First-principles data

crystal	space group	system	method	remark	direction-averaged hole mass mh (harmonic mean) [mₑ]
ScPb2TaO6	Pmm2	+1% uniaxial strain along [001]	r2SCAN meta-GGA	doubtful	0.638